PBEsol+D3(BJ) gives AgAl3As2Te2 (space group P-4m2, No. 115) (-0.8% biaxial strain parallel to (100)) an energy relative to the unstrained cell of 1.187 meV/atom and a mean in-plane stress, positive in tension of -0.925 GPa.
r2SCAN+rVV10 gives Pb2Sn2S3Te (space group Pmmm) a volume of 27.1 Å³ per atom.